Compound	Symmetry	Case	Functional	Remark	Result
MgCl2 on WSTe	-	-	r²SCAN+rVV10	-	interlayer binding energy 12.0 meV/Å^2; vertical distance between the layers 3.60 angstrom; interface dipole -0.130 eV
orthorhombic ScFe2Si2	Pbcm, no. 57	-	r2SCAN	-	max. atomic moment 2.20 μ_B; spontaneous magnetization 0.00 T; energy of the lowest non-ferromagnetic order relative to the ferromagnetic state -94 meV per magnetic atom
cubic LaZn (110)/tetragonal CdZnTe2 (100) [zincblende (110)] interface, fit 3	-	-	r²SCAN+rVV10 with HSE06 band edges	this method failed a lab check: a barrier's change between two metals on one substrate	Schottky barrier Φn 0.514 eV; Schottky barrier Φp 1.02 eV
I4/mcm Hf2Si(101) on R-3m RbSmS2(10-11), fit 2	-	-	r²SCAN+rVV10	this method failed a lab check: work of separation	separation work 0.832 J m⁻²
Ru(0001) on HfSiO4(100) (zircon structure)	-	-	r²SCAN+rVV10	this method failed a lab check: a work of adhesion's change between two substrates	ideal work of separation (W_sep) 1.26 J m⁻²; work of adhesion (limited to the metal's work of cohesion) 1.26 J m⁻²; θc 128 °
orthorhombic NiSi (111) with a hexagonal LaGa2 (10-11) overlayer	-	-	r²SCAN+rVV10	-	separation work 2.90 J m⁻²; minimum atom–atom distance between film and substrate 2.37 angstrom; contact potential difference (CPD) -0.832 eV
orthorhombic Pd3S (110) with a cubic NbN (100) overlayer	-	-	r²SCAN+rVV10	-	separation work 2.11 J m⁻²; minimum atom–atom distance between film and substrate 2.10 angstrom; contact potential difference (CPD) -1.83 eV
Ru (0001) on top of rock salt-type SrO (001)	-	-	r²SCAN+rVV10	this method failed a lab check: a work of adhesion's change between two substrates	ideal work of separation (W_sep) 0.940 J m⁻²; work of adhesion (limited to the metal's work of cohesion) 0.944 J m⁻²; θc 135 °
1L-SnSe2/1L-HfSe3	-	-	r²SCAN+rVV10	-	interlayer binding energy 14.4 meV/Å^2; vertical distance between the layers 3.54 angstrom; interface dipole 0.0921 eV
cubic Au (111) with an orthorhombic SrSn (010) overlayer	-	-	r²SCAN+rVV10	-	separation work 1.53 J m⁻²; minimum atom–atom distance between film and substrate 2.88 angstrom; contact potential difference (CPD) -3.26 eV
monolayer HfS2/Bi (0001)	-	-	r²SCAN+rVV10 with HSE06 band edges	this method failed a lab check: a barrier's change between two contacts, against spectra	Schottky barrier Φn 0.228 eV; Schottky barrier Φp 1.83 eV
cubic Zr6ZnTl	Pm-3, no. 200	partner: Mg(0001)	r2SCAN	-	work of adhesion Wad on Mg(0001) (r2SCAN) 1.94 J m⁻²; Wad/W_coh with Mg(0001) (r2SCAN) 1.585
4H-SiC/amorphous Hf0.6Si0.4O2 interface	-	-	r²SCAN with hybrid band edges	a learned potential made the glass; this method failed a lab check: barrier for electrons	conduction band offset (Hf0.6Si0.4O2 relative to 4H-SiC) 1.78 eV
Pd(111) on MgO(001) (rock salt structure)	-	-	r²SCAN+rVV10	-	interface distance d_int 2.61 angstrom
Pnma YF3(010) on I4/mmm Ba3In2O6(001)	-	-	r²SCAN+rVV10	-	separation work 0.435 J m⁻²; minimum atom–atom distance between film and substrate 2.72 angstrom; interface dipole 0.153 eV
cubic CoAl (110) with a hexagonal Ti (10-11) overlayer	-	-	r²SCAN+rVV10	-	separation work 4.44 J m⁻²; minimum atom–atom distance between film and substrate 2.26 angstrom; contact potential difference (CPD) -0.992 eV